Simulation summary

[HSE06 hybrid DFT] Cd4S2SeTe [#5]: density = 5.229 g/cm³, mean distance to the nearest neighbour = 2.605 Å, lattice constant a = 8.655 Å, lattice constant b = 24.42 Å, lattice constant c = 6.119 Å, β of the conventional cell = 135.0 °
[DFT (PBEsol)] Mn2Pd3Al [#99], NSP calculation: density = 9.647 g/cm³, mean distance to the nearest neighbour = 2.565 Å
[r2SCAN+D3(BJ)] C2P2O6S2 [#15], under 6 GPa pressure: density = 2.725 g/cm³, mean distance to the nearest neighbour = 1.461 Å, mean distance from the P site to its first shell of neighbours = 1.787 Å
[rev-vdW-DF2] H2Mg2O3 [#164]: density = 2.731 g/cm³, mean distance to the nearest neighbour = 1.452 Å, lattice constant a = 3.070 Å, lattice constant c = 7.347 Å, mean distance from the Mg site to its 6 nearest neighbours = 2.106 Å
[DFT (PBEsol)] Zr2Pd2Sn [#127]: density = 9.053 g/cm³, mean distance to the nearest neighbour = 2.745 Å, lattice constant a = 7.432 Å, lattice constant c = 3.414 Å, mean distance from the Zr site to its 6 nearest neighbours = 2.786 Å
[r2SCAN meta-GGA] RuCo4NiTi2 [#166] (remark: doubtful): density = 8.129 g/cm³, mean distance to the nearest neighbour = 2.499 Å, lattice constant a = 4.126 Å, lattice constant c = 20.42 Å, mean distance from the Ti site to its 14 nearest neighbours = 2.706 Å
[r2SCAN meta-GGA] Y2ReRu2 [#71]: density = 9.319 g/cm³, mean distance to the nearest neighbour = 2.716 Å, lattice constant a = 4.014 Å, lattice constant b = 5.574 Å, lattice constant c = 9.017 Å, mean distance from the Re site to its 4 nearest neighbours = 2.510 Å
[r2SCAN meta-GGA] CoGe2 [#139]: density = 8.135 g/cm³, mean distance to the nearest neighbour = 2.508 Å, lattice constant a = 3.304 Å, lattice constant c = 7.637 Å, shortest distance from Co to another atom = 2.584 Å; vs experiment: CoGe2 (face-centered orthorhombic): density 7.5 g/cm³